1. NiCu in R-3m: LDA calculated band gap 0.00 eV
2. Ba5CaMg4 in P4/mmm, (101) surface, 16.7 Å film: HSE calculated band gap 0.00 eV
3. PtPS in P213, (001) surface, 5.8 Å film: sX-LDA calculated band gap 0.00 eV
4. VK2Cl3F(010) slab in Immm, 4.9-Å-thick slab: r²SCAN (remark: not the ground state) calculated band gap 1.54 eV
5. ZnAuLaAs2 in P3m1: GGA-PBEsol calculated band gap 0.00 eV
6. Sn3In(100) slab in I4/mmm, 9.3-Å-thick slab: GGA-PBEsol calculated band gap 0.00 eV
7. Bi4Y5Se(100) slab in I4/m, 9.7-Å-thick slab: HISS calculated band gap 0.00 eV
8. NbTaHf2Ge2 in Immm: r²SCAN+SOC calculated band gap 0.00 eV
9. CuCs2BrCl6(100) slab in I4/mmm, 15.0-Å-thick slab: HSE calculated band gap 1.57 eV
10. PtIrGe2(010) slab in P21/m, 3.7-Å-thick slab: v2-sregTM calculated band gap 0.00 eV
11. AgCaSr in P-1: OFR2 calculated band gap 0.00 eV
12. AlCoCl6 in C2, isolated sheet, 2-layer: GW (G0W0@r²SCAN) calculated band gap 4.47 eV
13. In3Se2S2(010) slab in C2/m, 5.8-Å-thick slab: HSE calculated band gap 0.00 eV
14. CdMgSSe in Pmn21: sX-LDA calculated band gap 2.02 eV
15. TiHf2Mg3N6(100) slab in C2/m, 19.8-Å-thick slab: r²SCAN calculated band gap 1.19 eV
16. L21 AlCo2Zr: HSE12s calculated band gap 0.00 eV